## InS, sheet
LDA results
mean electron effective mass: 0.37 m_e

## orthorhombic WTiO5 (Pmc21)
r²SCAN results
mean electron effective mass: 1.00 m_e

## monoclinic MoVNbO8 (Cm), uniaxial [001] strain of +1%
PBEsol results
mean electron effective mass: 1.08 m_e

## TiO2(B) (C2/m), +3% (001) biaxial strain
GFN1-xTB (tight binding) results
remark: doubtful
mean electron effective mass: 2.84 m_e
measured: unstrained TiO2 (anatase, I41/amd): electron mass 1 m_e (single crystal)

## monoclinic Ti3Bi4O12 (C2/m)
PBE results
mean electron effective mass: 0.63 m_e

## Pb4GeSe3Te2 (Cm), on the lattice of Pb4SnSe3Te2
PBE results
mean electron effective mass: 0.18 m_e

## tetragonal GeSi11 (P-4m2), ε_biax = +3.6% in the (001) plane, all other strains zero
LDA results
remark: doubtful: the gap is so narrow that the bands may be inverted
mean electron effective mass: 0.27 m_e

## γ-SnF2 (P41212)
PBEsol results
mean electron effective mass: 0.66 m_e